CuS$_2$C$_2$O$_6$F$_6$ (P-1, triclinic); HISS; net magnetization: 0.1 μB/atom
(0 1 0)-oriented Ta$_2$Mn$_2$O$_7$ surface (C2/m, monoclinic), 8.9 Å film; r²SCAN (remark: not the ground state); net magnetization: 0.9 μB/atom
(10-11)-oriented Ni$_2$Y$_2$Se surface (R-3m, rhombohedral), 13.4 Å film; r²SCAN; net magnetization: 0.1 μB/atom
NbWMn4 (P-3m1), (10-10) surface, 4.1 Å film; r²SCAN (remark: doubtful); net magnetization: 1.3 μB/atom